In4SSe3Te2 (R3m) by rVV10 => lowest zone-centre optic mode frequency (negative when imaginary) -55.25 1/cm
lead monoselenide (R-3m) by r²SCAN+rVV10 => ρ_calc 7.487 g/cc, average nearest-neighbor distance 2.803 Å, unit-cell parameter a 4.133 Å, lattice constant c 25.74 Å, mean bond length between the Pb site and its 3 nearest neighbours 2.803 Å; vs expt.: PbSe (Fm-3m): density 8.1 g/cm³ (300 K)
Cu1 La1 Mg1 P2 (P3m1), biaxial ε∥ = -0.8%, (11-20) plane by OFR2 => energy difference ΔE with respect to the unstrained lattice 1.402 meV/atom, average in-plane stress (tensile positive) -1.328 GPa
Pt2 V1 (Cmcm) by BLYP => density of states N(E) averaged over approximately EF ± 0.2 eV 0.922 states/eV per atom
Ba1 Li4 Pt2 (I4/mmm) by MACE-MPA-0 (machine-learned potential) (remark: doubtful: the cell is unstable against strain in DFT) => bulk elastic modulus 55 GPa
Ba1 In1 O1 Sr2 (P4/mmm) by SevenNet-0 (machine-learned potential) => atomic volume 30.2 Å³ per atom
As2 Ba1 Hf1 O8 (C2/m) by PBEsol => calculated lowest direct bandgap 4.095 eV
barium dichloride (P-62m) by LDA (remark: doubtful: it includes the strain energy of another functional's geometry) => formation energy -2.78 eV/atom; vs expt.: BaCl2 (Pnma): formation enthalpy -858.6 kJ/mol
As1 Cl6 K2 Tl1 (R3) by DSH => calculated electronic band gap 3.89 eV
Ca1 Ir1 Ti1 (P4/nmm) by PBEsol (remark: without LO-TO splitting) => highest-frequency Γ mode without LO–TO splitting 288 1/cm
Fr2KBiH2F4 (I4/mmm) by PET-MAD-S 1.6 (machine-learned potential) => atomic volume 22.8 Å³ per atom
Ba2CaSeO6 (Fm-3m) by PET-OMAD-S (machine-learned potential) => bulk elastic modulus 118 GPa
YV2Sn2 (I4/mmm), on the lattice of YV2Ge2 by r2SCAN (remark: without LO-TO splitting) => highest-frequency Γ mode without LO–TO splitting 351 1/cm
Hf1 Ni2 Si2 (I4/mmm), uniaxially strained by -2% along [001] by r2SCAN => density of states N(E) averaged over approximately EF ± 0.2 eV 0.460 states/eV per atom, isotropically averaged Drude plasma energy 5.595 eV, ωp (basal plane) 4.925 eV, intraband plasma frequency ωp (E ∥ c) 6.736 eV, product of resistivity and electron mean free path, averaged over directions 9.625 10⁻¹⁶ Ω m², (ρλ)_ab 11.61 10⁻¹⁶ Ω m²
Ga2 La3 (I4/mmm) by MACE-MPA-0 (machine-learned potential) (remark: doubtful: it relaxed to a cell whose proportions differ from the given one's by over 8%) => bulk elastic modulus 43 GPa
LiInS2 (P3m1) by PET-MAD-S 1.6 (machine-learned potential) => formation energy -1.11 eV/atom